First-principles data

rev-vdW-DF2 gives MoF₆* + Al* → MoF₅* + AlF* on Mo(321) predosed to 5.4 Al per nm² (1.11 nm² surface supercell) (remark: this method missed its lab check on clean surfaces' barriers; a lower minimum lies just before the saddle; further bonds break past the saddle) a ΔE‡ from the separately adsorbed reactants of 0.23 eV.
RPBE//rev-vdW-DF2 gives the reaction of adsorbed MeCp with adsorbed O to give cyclo[C(CH₂)CHCHCHCH]* and OH* on Ir(100) (remark: the barrier may be too low, as DFT didn't follow the whole path) a ΔE‡ from the separately adsorbed reactants of 0.72 eV.
optB88-vdW//rev-vdW-DF2 predicts that the reaction Sc(Me-amd)Cp2* + H* → Sc(Me-amd)(Cp)* + CpH* on Al/Sc-terminated Al3Sc(111) precovered with 6.9 H per nm² (2.03 nm² cell, Me-amd: N,N'-dimethylacetamidinate) (remark: the same calculation in rev-vdW-DF2 missed its lab check on clean surfaces' barriers; the layer rearranges into a higher form than its reference, and a lower one may exist; the search may have missed a lower arrangement of the layer; the barrier may be too low, as DFT didn't follow the whole path; DFT didn't follow the whole path; the saddle is mainly another motion than the bond's breaking) has a ΔE‡ from the separately adsorbed reactants of 1.63 eV.
rev-vdW-DF2 predicts that the reaction TiCl4* + H* → TiCl3* + HCl* on Al-terminated γ-TiAl(110) precovered with 8.8 H per nm² (1.37 nm² surface supercell) (remark: this method missed its lab check on clean surfaces' barriers; the barrier may be too high, as the path starts above the reactants' lowest state; the layer rearranges into a higher form than its reference, and a lower one may exist; only an estimate, as no saddle converged) has a ΔE‡ from the separately adsorbed reactants of 2.56 eV and a transition-state destabilization relative to the clean surface, both energies referenced to the gas (positive = less stable) of 0.71 eV.
optB88-vdW//rev-vdW-DF2 gives the AlH(CH₃)₂F* + RuF₄* → Ru(CH₃)F₄* + AlH(CH₃)F* step on the (110) surface of RuAl with mixed Al/Ru termination (remark: the same calculation in rev-vdW-DF2 missed its lab check; only an estimate, as no saddle converged) a ΔE‡ from the separately adsorbed reactants of 1.02 eV.
r2SCAN+rVV10//rev-vdW-DF2 predicts that the reaction Hf(NH2)F* + H* → Hf(NH2)* + HF* on Hf/N-terminated HfN(100) (remark: the same calculation in rev-vdW-DF2 missed its lab check; freeing the products takes more than this barrier; the path's real top is probably higher; only an estimate, as no saddle converged; a reactant or product has no intact minimum) has a ΔE‡ from the separately adsorbed reactants of 3.26 eV.
rev-vdW-DF2 predicts that the reaction Rh(EtCp)(cod)* + O* → Rh(EtCp)* + cyclo[CH(O)CH2CH2CHCHCH2CH2CH]* on Rh(211) (cod: 1,5-cyclooctadiene) (remark: this method missed its lab check; an adsorbate's ring lies on the surface, and has nearly left its metal; the barrier may be far too high, as the path may not begin at the reactant's lowest pose; only an estimate, as no saddle converged) has a ΔE‡ from the separately adsorbed reactants of 2.07 eV.
r2SCAN+rVV10//rev-vdW-DF2 predicts that the step in which adsorbed Ti(CH₃)Cl₃ and adsorbed AlI₂ react to give adsorbed Ti(CH₃)Cl₂ and adsorbed AlClI₂ on Al-terminated Al₃Ti(110) (remark: the same calculation in rev-vdW-DF2 missed its lab check; may include the slab's own magnetism) has a ΔE‡ from the separately adsorbed reactants of 0.41 eV.
r2SCAN+rVV10//rev-vdW-DF2 gives the reaction Ni(EtCp)2* + H* → Ni(EtCp)* + EtCpH* on Al-terminated NiAl(100) (EtCpH: 1-ethylcyclopentadiene) (remark: the same calculation in rev-vdW-DF2 missed its lab check; the path may rise further; only an estimate, as no saddle converged) a ΔE‡ from the separately adsorbed reactants of 1.01 eV.
RPBE//rev-vdW-DF2 predicts that the reaction Ti(CH3)Cl3* + SiCl3* → Ti(CH3)Cl2* + SiCl4* on Si-terminated C49-TiSi2(021) (axes a < c < b) (remark: an adsorbed state has a lower form, perhaps behind a barrier; the path may rise further; only an estimate, as no saddle converged; further bonds break past the saddle) has a ΔE‡ from the separately adsorbed reactants of 0.47 eV.
optB88-vdW//rev-vdW-DF2 predicts that the reaction Ta(N(CH3)2)5(NH)* + H* → Ta(N(CH3)2)4(NH)* + HN(CH3)2* on N-terminated ε-TaN(10-11) (remark: the same calculation in rev-vdW-DF2 missed its lab check) has a ΔE‡ from the separately adsorbed reactants of 1.89 eV.
r2SCAN+rVV10//rev-vdW-DF2 predicts that the surface reaction MoI₄* + SiI₃* → MoI₃* + SiI₄* on the Si-terminated (101̄1) surface of hexagonal MoSi₂ (remark: the same calculation in rev-vdW-DF2 missed its lab check; the surface itself rearranges; an adsorbate has partly split) has a ΔE‡ from the separately adsorbed reactants of 2.09 eV.